First-principles data

When a freestanding Hf0.5Zr0.5O2 membrane with (001) faces and 4 cation layers, derived from the polar oIII polymorph (Pca2_1) (polarization along the c axis, alternating Hf/Zr layers, per 26 Å² surface cell: 2 adsorbed H2O per side, 1 H⁺ moved from the positive to the negative side) is calculated with LDA on r2SCAN+rVV10 geometries (remark: not checked against measurements), the surface energy (mean of both faces, relative to the crystal and free H2O at 0 K) is -0.62 J/m², the energy relative to the bulk monoclinic (P21/c) phase and free H2O at 0 K is -210.3 meV per cation and the energy of the crystal that it was cut from relative to the bulk monoclinic (P21/c) phase is 43.9 meV per cation.
When a free-standing (110) film of 8 cation layers cut from polar orthorhombic (Pca21) HfO2 (polar axis c, at +3% biaxial strain, bare) is calculated with one-shot HSE06 on r2SCAN+rVV10 orbitals and geometries (remark: not checked against measurements), the surface energy (mean of both faces, relative to the equally strained crystal) is 1.52 J/m², the energy relative to the bulk monoclinic (P21/c) phase without strain is 601.5 meV per cation and the energy of the equally strained crystal that it was cut from relative to the bulk monoclinic (P21/c) phase without strain is 143.8 meV per cation.
We ran r2SCAN+rVV10 on a free-standing (-111) film of 8 cation layers cut from monoclinic (P21/c) ZrO2 (with 4 × (O replaced by 2 F) on each face per 44 Å² cell) (remark: not checked against measurements) and found that its surface energy (mean of both faces, relative to the crystal and free HF and H2O at 0 K) is -1.17 J/m², its energy relative to the bulk monoclinic (P21/c) phase and free HF and H2O at 0 K is -202.9 meV per cation, its energy change from the bare film (per O replaced by 2 F, taking up HF and giving off H2O, negative if favorable) is -1.755 eV, its magnitude of the difference between its faces' vacuum levels is 0.00 eV and its change in ionisation energy from the bare film (from the bulk band edge, mean of both faces) is 2.36 eV.